Calculated properties

* cubic HfN (Fm-3m, no. 225), randomly distributed Cu_Hf substitutional defects, 2.9 defects per 100 lattice sites, i.e. 6% of the Hf sublattice: PBEsol typical nearest-neighbor distance d(Cu–Cu) 4.46 Å, typical distance d(Cu–Hf) to the closest Hf atom 2.79 Å, typical distance d(Cu–N) to the closest N atom 2.05 Å, typical nearest-neighbor distance d(Hf–Hf) 3.13 Å, typical distance d(Hf–N) to the closest N atom 2.22 Å, typical nearest-neighbor distance d(N–N) 3.11 Å